DFT results

1. PtZn₇ (Fm3̄m, cubic), +1.5% (110) biaxial strain: vdW-DF3-opt2 (remark: doubtful: the k-mesh, or the interpolation on it, may be too coarse) total energy per atom referenced to zero strain 1.668 meV per atom, average in-plane stress (σ_xx + σ_yy)/2 (tensile > 0) 2.372 GPa
2. In₄N₃P (R3m, rhombohedral): PET-OMat-S (machine-learned potential) formation energy per atom 0.08 eV atom⁻¹
3. Al₅Sb₃As₂ (C2, monoclinic): r2SCAN polycrystalline longitudinal sound velocity 5.265 km s⁻¹, polycrystalline shear wave velocity 3.019 km s⁻¹, Θ_D (elastic) 334.1 K
4. MgCd₃S₄ (R3m, rhombohedral): vdW-DF-C09 cell volume per atom 24.6 Å^3/atom
5. Sc3ZrIr2Rh2 (P4mm): PET-OMAD-S (machine-learned potential) Voigt–Reuss–Hill shear modulus 39.44 GPa, E_VRH 109.0 GPa, elastic stiffness constant C11 172.9 GPa, elastic stiffness constant C12 145.1 GPa, elastic stiffness constant C13 141.7 GPa, elastic stiffness constant C33 186.7 GPa
6. Mg₄SnSiO₈ (P3m1, trigonal): HSE06 formation energy per atom -2.53 eV atom⁻¹
7. Co₄Ga₃Sn (R3̄m, rhombohedral): r2SCAN density of states within about 0.2 eV of the Fermi energy 0.379 states/eV per atom, spin polarization near the Fermi level 20.74 %, Voigt–Reuss–Hill shear modulus 69.34 GPa, E_VRH 183.2 GPa, elastic stiffness constant C11 283.6 GPa, elastic stiffness constant C12 121.6 GPa
8. Co₄Pd₅ (I4/mmm, tetragonal): PBEsol+DMFT largest screened d-shell local moment in the paramagnetic phase 1.527 μ_B, max. d-shell μ_inst 1.869 μ_B, quasiparticle mass enhancement factor m*/m_b 3.869
9. KFeO₃ (Pm3̄m, cubic), parallel spin alignment: PBEsol+SOC net magnetic moment μ 0.79 μ_B/atom
10. zircon-type YbAsO₄, ε = +3% along [001], all other strain components zero: PBEsol electron effective mass 0.41 m₀
11. V₃WTi₂C₆ (C2/m, monoclinic): SevenNet-0 (machine-learned potential) bulk elastic modulus 284 GPa
12. C₆H₄Br₂O₂Se (Pc, monoclinic): HSE06+D3(BJ) calculated energy band gap 4.03 eV
13. Zr₂Ni₃Cu₃ (R32, rhombohedral): TPSS density of states within about 0.2 eV of the Fermi energy 0.434 states/eV per atom
14. ZnIn₂GeO₆ (R3, rhombohedral): mBJ harmonic average of the effective mass of holes over crystal directions 2.082 m₀
15. SnPd₂SeS₂ (C2/m, monoclinic): PET-OMat-S (machine-learned potential) (remark: without LO-TO splitting) highest-frequency Γ mode without LO–TO splitting 325 cm^-1
16. C₅H₁₀N₂O₅ (C2/c, monoclinic), P = 0.5 GPa: vdW-DF2 (remark: doubtful) harmonic average of the effective mass of holes over crystal directions 8.267 m₀
17. LuAuP₂ (P4/nmm, tetragonal): optB86b-vdW calculated energy band gap 0.00 eV
18. Pb5SnS6 (P2/m), at 4.5 GPa: HSE06 calculated direct band gap 0.164 eV
19. HfCoC₂ (P4/nmm, tetragonal): MACE-MPA-0 (machine-learned potential) formation energy per atom -0.34 eV atom⁻¹
20. Pt₃Au₅ (Cmmm, orthorhombic): r2SCAN (remark: doubtful) density of states within about 0.2 eV of the Fermi energy 0.447 states/eV per atom
21. MnCo₂Ni₈ (C2/m, monoclinic): MACE-MPA-0 (machine-learned potential) Voigt–Reuss–Hill shear modulus 97.30 GPa, E_VRH 250.0 GPa, ν (Hill average) 0.285, polycrystalline longitudinal sound velocity 6.092 km s⁻¹, polycrystalline shear wave velocity 3.343 km s⁻¹, Θ_D (elastic) 496.9 K
22. MgAg₂SnS₄ (I4̄2m, tetragonal): r2SCAN cell volume per atom 23.8 Å^3/atom
23. MgZn₃Se₄ (Cm, monoclinic): HSE06 calculated energy band gap 2.56 eV
24. CrSn12 (Im-3): r2SCAN bulk elastic modulus 48 GPa